## a-InGaO (In:Ga = 3:1), O atom (bonded to 2 In and 1 Ga at 1.82 to 2.19 Å), defect-free, quenched sample 3
LAK on r²SCAN geometries results
remark: such values missed their lab check; a learned potential made the glass
quadrupole coupling C_Q of ¹⁷O: 4.64 MHz

## CO adsorbed on amorphous Si3N4 with 4.3 NH2 and 4.3 NH per nm², coverage 0.86 per nm², intact
r²SCAN+rVV10 results
remark: one small patch, and a learned potential made the glass; the surface is metastable, as it has a lower form; at best metastable, as a reacted form is lower in r2SCAN+rVV10
net Bader charge on the adsorbate: -0.03 e
vacuum level shift on adsorption: 0.09 eV

## OH adsorbate layer on Si-terminated IrSi(011), indexed with b < a < c, 1.57 nm² cell
optB88-vdW//rev-vdW-DF2 results
remark: not checked against measurements; the surface itself rearranges; at best metastable in rev-vdW-DF2; may be far too high, as forms that rebuild the surface were set aside; the thin slab's top layer has slid
mean formation energy per adsorbate (15.9 per nm², against H2O(g) and H2(g)): -0.54 eV

## gas-phase DEA reaction SnClBr2 + e⁻ → SnClBr⁻ + Br
r²SCAN-D4//ωB97X-D3(BJ) results
remark: not checked against measurements
thermochemical threshold energy at 0 K: -0.12 eV

## Si44O66 model of amorphous SiOₓ with x = 1.5, reaction Si-O + HF → Si-F + H-O of one molecule with one Si-O bond, at one 1.64 Å bond picked as typical, with the attacked Si bonded to 4 O, and the leaving O to 2 Si at an angle of 124° to the bond
r²SCAN+rVV10 results
remark: not checked against measurements; the glass is a bond-switching model
energy of the molecule beside the bond before it reacts (relative to the free gas and the empty glass): -0.52 eV

## SiC adsorbed on Al/Co-terminated CoAl(110)
rev-vdW-DF2 results
shortest bond from adsorbate C to surface Co: 1.80 Å
shortest bond from adsorbate C to surface Al: 2.13 Å
shortest bond from adsorbate Si to surface Co: 2.44 Å
shortest bond from adsorbate Si to surface Al: 2.71 Å
C-Si bond length within the adsorbate: 1.83 Å

## pseudomorphic Au on Ti(0001), 2 monolayers
r²SCAN+rVV10 results
remark: the slab's magnetism may be an artefact
work function: 5.09 eV
shortest distance from the first layer to substrate Ti: 2.76 Å
magnitude of the top layer's Hirshfeld spin moment per atom: 0.00 μB
top layer's d-band centre relative to the Fermi level: -3.57 eV

## monoclinic P21/c Hf0.5Zr0.5O2 with 6.25% cation-site Al doping and 1.56% of O sites vacant for charge compensation, clamped to the polar phase's (001) plane at -1% biaxial strain, in its own lowest orientation, one quasi-random Hf15Zr15Al2O63 cell
r²SCAN+rVV10 results
volume per cation site: 33.78 Å³
mean in-plane stress (positive if tensile): -4.3 GPa

## MoO(C2H4)Cl3(a) → MoOCl3(a) + C2H4(a) on the molybdenum (110) surface
rev-vdW-DF2 results
remark: this method puts whole depositions too far uphill
reaction energy (each species adsorbed separately): -0.85 eV

## gaseous RuCl2(NH2), name: amidodichlororuthenium
ωB97X-D3(BJ) results
zero-point energy: 0.784 eV
lowest harmonic wavenumber: 106 cm-1
highest harmonic wavenumber: 3622 cm-1

## SiC (P63mc, #186), 4H polytype, in tension along [2-1-13], other stresses relaxed
GGA-PBEsol results
remark: the same calculation in r2SCAN missed its lab check
ideal tensile strength (first peak of the true stress): 49.8 GPa

## the gas-phase dissociative ionization e⁻ + 4-ClC6H4NH2 → C6H5ClN⁺ (SMILES [NH]c1ccc(Cl)cc1) + H + 2 e⁻, parent molecule: 4-chloroaniline
ωB97M-V//ωB97X-D3(BJ) results
thermochemical threshold energy at 0 K: 11.73 eV

## gas-phase reaction Sn(NH2)4 → Sn(NH2)3 + NH2
a collision-limit estimate on ωB97M(2)//PBE0-D3(BJ) results
remark: not checked against measurements
log10 of an upper bound on the high-pressure rate constant in s⁻¹ (200 °C): -15.9
log10 of an upper bound on the high-pressure rate constant in s⁻¹ (300 °C): -9.9
log10 of an upper bound on the high-pressure rate constant in s⁻¹ (400 °C): -5.7

## CH2CH(CH2)O adsorbed on Ir(111)
rev-vdW-DF2 results
shortest bond from adsorbate C to surface Ir: 2.11 Å
shortest bond from adsorbate O to surface Ir: 1.96 Å
longest C-H bond length within the adsorbate: 1.11 Å
longest C-C bond length within the adsorbate: 1.53 Å
C-O bond length within the adsorbate: 1.42 Å

## thermal ALD of TaSi2 on Si-terminated TaSi2(10-12) from Ta(CH3O)5, then Si2H6, doses: 10 Pa for 2 s then 100 Pa for 10 s, with 5 s purges
a mean-field microkinetic model on r²SCAN+rVV10//rev-vdW-DF2 (worse than guessing on published processes) results
remark: this model missed its lab check; growth from the precursor alone may be false; the model has no sink for the precursor's carbon, so any that stays limits growth; saturation is unsure, as dense layers rebuild the surface; no growth of TaSi2, with solid SiC favoured; that may be false, as this functional puts deposition too far uphill; not yet steady
net Si growth per cycle (400 °C): 0.026 atoms/nm²
net Ta growth per cycle (400 °C): 0.013 atoms/nm²

## amorphous In-Zn oxide (In:Zn = 1:2), Zn atom (bonded to 4 O; 3.45 Å from the defect) at interstitial H (charge +1; as a hydroxyl; nearest metals Zn at 2.4 Å, Zn at 2.6 Å, Zn at 2.6 Å, In at 2.7 Å and In at 2.8 Å)
r²SCAN results
remark: not checked against measurements; a learned potential made the glass; without the cell's charged background, about 0.2 eV higher per unit of positive charge; with the core hole its sign may differ
initial-state Zn 1s binding-energy shift (relative to its element's mean in the defect-free film): 0.06 eV
initial-state Zn 1s binding-energy shift (relative to the same atom without the defect): 0.09 eV